Compound; Symmetry; System; Functional; Mean outward NN displacement Δr around the defect [Å]; Largest host-atom relaxation distance [Å]
Sn3GeSSe7; P3m1; neutral vacancy on the Se sublattice (site 3 of 7), 48-atom simulation cell; r2SCAN+D3(BJ); 0.153; 0.155
TiMoNi2Al4; Pmm2; neutral Ni antisite on the Al site (next to 6 Al, 4 Mo and 2 Ni), 32-atom simulation cell; DFT (r2SCAN); -0.034; 0.136